Formula  Space group  Case  Method  Remark  Result  measured
La2CuO4  Cmce  Al(Cu) center, 1-in-4 replacement  r2SCAN  -  substitution energy E_sub -5.3 eV  -
PuNiC2  Amm2  (010) surface, 9.0 Å film  HSE06  -  work function 3.8 eV  -
TiNi3Zn2(10-10) slab  P-3m1  film thickness 10.6 Å  LDA  -  electronic density of states near the Fermi level (within about 0.2 eV) 0.718 states/eV per atom  -
Sc3Cu  Pnma  (100) surface, 9.2 Å film  PBEsol  -  surface formation energy 1.4 J m⁻²  -
In4P2AsSb  Pmm2  Ge substituting for P (site 3 of 3), 1 in 8  vdW-DF2  doubtful  total spin magnetic moment of the cell 0.064 Bohr magnetons; largest on-site spin moment 0.013 Bohr magnetons  -
ZnP2  Pna21  (100) surface, 9.2 Å film  WC  -  E_vac − E_CBM 3.6 eV  -
Y8Al  I4/mmm  -  PET-OMAD-S (machine-learned potential)  -  shear modulus (VRH average) 25.07 GPa; VRH-averaged elastic modulus E 62.46 GPa; elastic stiffness constant C11 75.31 GPa; elastic stiffness constant C12 15.28 GPa; elastic stiffness constant C13 30.78 GPa; elastic stiffness constant C33 64.41 GPa  -
NbRu3  P63/mmc  -  SevenNet-l3i5 (machine-learned potential)  -  volume 15 Å³/atom  -
Y8CTe3S3  R-3m  -  HSE06  -  electronic density of states near the Fermi level (within about 0.4 eV) 0.370 states/eV per atom  -
TaNbW2C3  R3m  V(Ta)^× center, supercell of 28 atoms  r2SCAN  -  mean radial shift ⟨Δr⟩ of the defect's first neighbours (negative if inward) 0.021 Å; maximum host-atom displacement Δr_max 0.082 Å  -
Si(110) slab  Ia-3  film thickness: 7.0 Å, termination: H  PBEsol  -  valence band maximum below the vacuum level 4.7 eV  -
CaYSe2  R-3m  Cl(Se) center, 1-in-14 replacement  PBEsol  -  substitution energy E_sub 0.9 eV  -
IrRhCoNi  R3m  (11-20) surface, 7.9 Å film  PBEsol  -  net magnetization 0.7 μB per atom  -
PbCdSnS3  P3m1  (11-20) surface, 8.1 Å film  HSE06  -  calculated minimum vertical band gap 2.359 eV  -
Rb2CaZn2Se2S2  Cm  -  LDA  doubtful  hole conductivity effective mass (directional harmonic mean) 0.726 mₑ  -
La5Ag4Cu(101) slab  P4/mmm  film thickness 7.2 Å  r2SCAN  -  work function 3.0 eV  -
Sn2Ge5C  Pm  V(Ge)^× center (site 4 of 5), supercell size: 32 atoms, reference: pure elements  PET-MAD-S 1.6 (machine-learned potential)  doubtful: a label or description may not fit the structure that was computed  formation energy E_f 0.5 eV  -
K2ZnTe2  C2/c  K(i)^× center, supercell size: 30 atoms, reference: pure elements  r2SCAN  -  formation energy E_f 1.1 eV  -
LiCrCoIO6  R3  -  TASK  -  net magnetization 0.7 μB per atom  -
Mg4AgGa5  P4/mmm  -  PET-MAD-S 1.6 (machine-learned potential)  -  min. optical phonon freq. at Γ (imag. as negative) 26.47 cm^-1  -
Hf2Cu3Ga  Fmmm  Ag(Cu) center (site 1 of 2), 8.33% Ag doping  r2SCAN  -  length of lattice vector a 6.014 Å; cell length b 8.499 Å; lattice constant c 14.76 Å; avg. dopant–NN distance (3 neighbors) 2.534 Å; volume change per atom 1.474 %  -
ε-TaN(10-10) slab  P-62m  film thickness 16.5 Å  r2SCAN+rVV10  -  work function 4.7 eV  TaN (phase not stated): work function 4.3 eV (film, approximate, gate metal)
RbK2I3(10-10) slab  P-3m1  film thickness 13.1 Å  HSE06  -  valence band maximum below the vacuum level 5.4 eV  -
Fe3Co2Si3  Cmmm  -  PBEsol  doubtful: the cell and its end members may not have kept one structure  energy of mixing ΔE_mix (reference states: Fe5Si3 and Co5Si3, both in space group Cmmm) 36.68 meV atom⁻¹  -
NbWTe4  Cm  2D sheet, 2 layers thick  rev-vdW-DF2  -  work function 5.2 eV  -
Au5CuNi3  Fmm2  -  EAM (force field)  -  shear modulus (VRH average) 34.15 GPa; VRH-averaged elastic modulus E 94.88 GPa; highest phonon frequency at q = 0 for the cell used in the calculation 178.1 cm^-1; energy of mixing ΔE_mix (reference states: Au5Cu4 and Au5Ni4, both in space group I4/mmm) 0.605 meV atom⁻¹; Voigt-Reuss-Hill Poisson ratio ν_VRH 0.389; polycrystalline longitudinal elastic wave velocity vl 3.486 km/s  -
MgNiO3  Pnma  (100) surface, 5.1 Å film  HSE06  -  calculated electronic band gap 1.5 eV  -
Mg2In4AlZnSn4  I222  -  r2SCAN  -  electronic density of states near the Fermi level (within about 0.4 eV) 0.335 states/eV per atom; energy of mixing ΔE_mix (reference states: MgIn2ZnSn2 and MgIn2AlSn2, both in space group Ibam) 0.565 meV atom⁻¹  -
Cd3Zn2S3Te2  I-4m2  V(Cd)^× center (next to 4 S), supercell size: 30 atoms, reference: pure elements  HSE06  doubtful: it includes the strain energy of another functional's geometry  formation energy E_f 4.2 eV  -
Ti2Mo2CN3  P3m1  Sn(Ti) center (next to 3 C and 3 N), 1-in-8 replacement  PBEsol+DMFT  -  maximum long-time d-shell magnetic moment in the paramagnetic phase 0.185 Bohr magnetons; max. instantaneous d moment 1.718 Bohr magnetons  -
Mg2TeCl2  R-3m  -  MACE-MPA-0+D3(BJ) (machine-learned potential)  -  formation energy from the elements -1.5 eV per atom  -
Ag2CdSiSSe3  Cm  Cu substituting for Cd, 1 in 4  PBEsol  doubtful  total spin magnetic moment of the cell 0.432 Bohr magnetons; largest on-site spin moment 0.098 Bohr magnetons  -